Calculated properties

Task: estimate the r2SCAN+rVV10 result for a freestanding (111)-oriented monoclinic HfO₂ (P21/c) thin film with a thickness of 5 cation layers (4 H₂O adsorbed on each surface per 49 Å² cell) (remark: the same calculation in HSE06 missed its lab check; sensitive to the arrangement of H; the k-mesh can miss a band edge).
Answer: ionisation energy I from bulk E_v (mean of top and bottom faces) 6.30 eV

Q: What does one-shot HSE06 on r2SCAN+rVV10 orbitals and geometries give for a freestanding (-111)-oriented monoclinic ZrO₂ (P21/c) thin film with a thickness of 5 cation layers (+1.5% in-plane biaxial strain, unpassivated) (remark: not checked against measurements; the k-mesh can miss a band edge)?
A: The ionization energy averaged over both surfaces is 7.52 eV, the electron affinity averaged over both surfaces is 2.38 eV and the computed E_gap (counting any surface states) is 5.14 eV.

Task: estimate the one-shot HSE06 on r2SCAN+rVV10 orbitals and geometries result for a free-standing (010) film of 6 cation layers cut from non-polar orthorhombic (Pbcn) Hf0.5Zr0.5O2 (indexed on a 4.9 × 5.7 × 5.2 Å cell, Hf and Zr in alternate planes, with 2 H2O taken up on each face per 26 Å² cell) (remark: not checked against measurements; it may have no barrier to the lower form; sensitive to the arrangement of H; only metastable; the k-mesh can miss a band edge).
Answer: ionization potential (IP) at the face with the higher vacuum level 7.44 eV, ionization potential (IP) at the face with the lower vacuum level 6.86 eV, E_vac − E_CBM at the surface with the higher vacuum level 1.35 eV, E_vac − E_CBM on the side where the vacuum level is lower 0.77 eV and computed E_gap (counting any surface states) 6.09 eV